DFT results

- α-Al$_{2}$O$_{3}$, Ir at an interstitial site, charge -2, spin 1/2, about C1 symmetry, nucleus: Al with 4 O at 1.76 to 1.90 Å and 1 Ir at 2.25 Å, 2.25 Å from the atom with the most spin: DD-PBE0 on HSE06 geometries (remark: a lower, rearranged state exists; the isotropic part lacks core polarization) isotropic component of the aluminum-27 hyperfine interaction -7.78 MHz, ²⁷Al anisotropic hyperfine constant b (A∥ = a + 2b) 1.20 MHz